[transition-state theory on optB88-vdW//r2SCAN+rVV10 (no better than guessing on published processes)] bare W(110) against amorphous Si3N4 having 4.3 NH2 and 4.3 NH sites per nm², initial uptake of tris(dimethylamino)silane with no inhibitor, gas-phase precursor at a pressure of 10 Pa (remark: r2SCAN+rVV10 missed its lab check on sticking probabilities; first steps on ideal surfaces, not a film's selectivity; one patch of a glass that a learned potential made; the reference surface relaxed to a lower form; the slab has a lower form; this approach missed its lab check on selectivity; uptake on W(110) may be too high): log10 of the uptake rate on W(110) over that on Si3N4 (150 °C) = 10.6, log10 of the uptake rate on W(110) over that on Si3N4 (250 °C) = 9.9, log10 of the uptake rate on W(110) over that on Si3N4 (350 °C) = 9.3